compound; symmetry; case; functional; result; lab value
TiCoGe; P6_3mc; -; r2SCAN; E_f -0.5 eV per atom; -
C40 CrSi2; P6222; -1% uniaxial strain along [11-20]; PBEsol; calculated bandgap 0.3 eV; unstrained CrSi2 (P6222): band gap 0.3 eV (approximate)